With r²SCAN-D4/SMD//B3LYP-D4, we obtain for hydrolytic cleavage of the Si-O linkage of Si(CF3)(OH)2-OSiH3 by H3O⁺(aq) (cluster model, low-k film or silane monolayer) (3 further explicit waters, etchant at 1 mol/L, associative path) (remark: this method missed its lab check; the change with temperature is unreliable; probably too high, as the hydronium must stay beside the bond) a log10 of the Eyring rate per bond in s⁻¹ (80 °C, 1 mol/L of etchant) of -0.7 and a log10 of the Eyring rate per bond in s⁻¹ (160 °C, 1 mol/L of etchant) of -0.1.
Calculations on Si–O bond cleavage in SiF3-OGa(OH)2(H2O) (gallium silicate cluster model) by H3PO4 in aqueous solution (3 further explicit waters, etchant at 1 mol/L, associative path) with LC-ωPBE-D3(BJ)/SMD//B3LYP-D4 (remark: this method missed its lab check; the change with temperature is unreliable; the metal has fewer neighbors than in many solids, so may react far more easily than its film; the metal may hold too few waters; forms with a further bridge, which can be much lower, were left out) yield a log10 of the Eyring rate per bond in s⁻¹ (80 °C, 1 mol/L of etchant) of 7.7 and a log10 of the Eyring rate per bond in s⁻¹ (160 °C, 1 mol/L of etchant) of 7.1.
Calculations on the aqueous cleavage of the In-O bond of In(OH)2(H2O)-OGa(OH)2(H2O) (a cluster model of an oxide of In, Ga, Zn or Sn, such as IGZO or ITO) by oxalic acid (3 further explicit waters, etchant at 1 mol/L, a path on which the metal first binds the new group) with LC-ωPBE-D3(BJ)/SMD//B3LYP-D4 (remark: this method missed its lab check; the change with temperature is unreliable; the metal has fewer neighbors than in many solids, so may react far more easily than its film; the metal may hold too few waters; ωB97M-V's barriers on metals are below measured ones; forms with a further bridge, which can be much lower, were left out) yield a log10 of the Eyring rate per bond in s⁻¹ (80 °C, 1 mol/L of etchant) of 4.9.
With r²SCAN-D4/SMD//B3LYP-D4, we obtain for the wet-etch step in which HF in water breaks the Hf-O bond of the HfO2 cluster model Hf(OH)3-OHf(OH)3 (no further explicit waters, etchant at 1 mol/L, a path on which the metal first binds the new group) (remark: this method missed its lab check; the change with temperature is unreliable; the metal has fewer neighbors than in many solids, so may react far more easily than its film; the metal may hold too few waters; ωB97M-V's barriers on metals are below measured ones; forms with a further bridge, which can be much lower, were left out) a log10 of the Eyring rate per bond in s⁻¹ (80 °C, 1 mol/L of etchant) of 3.8.
With ωB97M-V/C-PCM//B3LYP-D4, we obtain for Ti-O bond breaking by F⁻(aq) in TiO2 modeled as a TiF3-OTi(OH)3 cluster (3 further explicit waters, etchant at 1 mol/L, a path on which the metal first binds the new group) (remark: this method missed its lab check; the change with temperature is unreliable; the metal has fewer neighbors than in many solids, so may react far more easily than its film; the metal may hold too few waters; ωB97M-V's barriers on metals are below measured ones; forms with a further bridge, which can be much lower, were left out) a log10 of the Eyring rate per bond in s⁻¹ (80 °C, 1 mol/L of etchant) of 3.0.
Calculations on the wet-etch step in which HCl in water breaks the Al-N bond of the AlN cluster model AlCl2(H2O)-NH2 (3 further explicit waters, etchant at 1 mol/L, its parts already together, a path on which the metal first binds the new group) with ωB97M-V/C-PCM//B3LYP-D4 (remark: this method missed its lab check; the change with temperature is unreliable; the metal has fewer neighbors than in many solids, so may react far more easily than its film; the metal may hold too few waters; ωB97M-V's barriers on metals are below measured ones) yield a log10 of the Eyring rate per bond in s⁻¹ (80 °C, 1 mol/L of preassociated etchant) of 0.5.
Calculations on the In(OH)2(H2O)-SbH2 + Br2 reaction in water (In–Sb bond oxidation, cluster model of InSb) (3 further explicit waters, etchant at 1 mol/L, multistep oxidation) with r²SCAN-D4/SMD//B3LYP-D4 (remark: this method missed its lab check; the change with temperature is unreliable; the metal has fewer neighbors than in many solids, so may react far more easily than its film; the metal may hold too few waters; ωB97M-V's barriers on metals are below measured ones) yield a log10 of the Eyring rate per bond in s⁻¹ (80 °C, 1 mol/L of etchant) of 8.2.
Calculations on the aqueous oxidation of the Si-H bond of Si(OSiH3)2(SiH3)-H (a cluster model of silicon's native oxide) by peracetic acid with HF (3 further explicit waters, etchant at 1 mol/L, its parts already together, multistep oxidation) with PBE0-D3(BJ)/SMD//B3LYP-D4 (remark: this method missed its lab check; the change with temperature is unreliable) yield a log10 of the Eyring rate per bond in s⁻¹ (80 °C, 1 mol/L of preassociated etchant) of -1.9.
With PBE0-D3(BJ)/SMD//B3LYP-D4, we obtain for the reaction in which HCl cleaves the Ti–N bond of TiF3-NHTi(OH)3, a model fragment of an oxidised titanium nitride surface, in an aqueous medium (3 further explicit waters, etchant at 1 mol/L, its parts already together, a path on which the metal first binds the new group) (remark: this method missed its lab check; the change with temperature is unreliable; the metal has fewer neighbors than in many solids, so may react far more easily than its film; the metal may hold too few waters; ωB97M-V's barriers on metals are below measured ones; forms with a further bridge, which can be much lower, were left out) a log10 of the Eyring rate per bond in s⁻¹ (80 °C, 1 mol/L of preassociated etchant) of 6.8.
With PBE0-D3(BJ)/SMD//B3LYP-D4, we obtain for the aqueous oxidation of the Ge-H bond of GeH2(GeH3)-H (a cluster model of germanium) by H2O2 with F⁻ (3 further explicit waters, etchant at 1 mol/L, its parts already together, one-step oxidation) (remark: this method missed its lab check; the change with temperature is unreliable; B3LYP-D4 and ωB97M-V disagree, so the saddle may be misplaced; ωB97M-V's barriers for Ge and SiGe are far above those from measured etch rates) a log10 of the Eyring rate per bond in s⁻¹ (80 °C, 1 mol/L of preassociated etchant) of -8.3.
Calculations on the wet-etch step in which H3PO4 in water breaks the Hf-O bond of the HfO2 cluster model Hf(OH)2F-OHf(OH)3 (3 further explicit waters, etchant at 1 mol/L, a path on which the metal first binds the new group) with LC-ωPBE-D3(BJ)/SMD//B3LYP-D4 (remark: this method missed its lab check; the change with temperature is unreliable; the metal has fewer neighbors than in many solids, so may react far more easily than its film; the metal may hold too few waters; ωB97M-V's barriers on metals are below measured ones; forms with a further bridge, which can be much lower, were left out) yield a log10 of the Eyring rate per bond in s⁻¹ (80 °C, 1 mol/L of etchant) of 5.6 and a log10 of the Eyring rate per bond in s⁻¹ (160 °C, 1 mol/L of etchant) of 6.6.
Calculations on the aqueous cleavage of the Ge-Ge bond of Ge(GeH3)(OH)2-GeH3 (a cluster model of germanium) by HF (4 further explicit waters, etchant at 1 mol/L, associative path) with ωB97M-V/C-PCM//B3LYP-D4 (remark: this method missed its lab check; the change with temperature is unreliable; ωB97M-V's barriers for Ge and SiGe are far above those from measured etch rates) yield a log10 of the Eyring rate per bond in s⁻¹ (80 °C, 1 mol/L of etchant) of -9.4.